compound, space group, case, method, surface formation energy [J/m²]
Sc2Ni2Sn, Cmmm, "(010) surface, no spin", DFT (r2SCAN), 1.42
K6SrBr8, Fm-3m, (311)-oriented surface, DFT (r2SCAN), 0.24
wolframite-type ScTaO4, P2/c, (110) surface, DFT (r2SCAN), 1.35
Co3N, P6322, (11-21) surface, DFT (r2SCAN), 1.70
Li2In(HPO4)(PO4), P2_1, (101)-oriented surface, DFT (r2SCAN), 0.70
Mn5Ga3, Cmmm, (001) surface, DFT (r2SCAN), 1.41
Se2I2 (diselenium diiodide), Aea2, (111)-oriented surface, r2SCAN+rVV10, 0.17
Fe3NiP2, Pmc21, (011) surface, DFT (r2SCAN), 1.59